At the r2SCAN meta-GGA level, Pt2CuB2 (I4/mmm) shows an E_form of -0.16 eV atom⁻¹.
According to r2SCAN meta-GGA, La₂PtZn₃Ge₄ (P4̄m2) has an E_form of -0.64 eV atom⁻¹.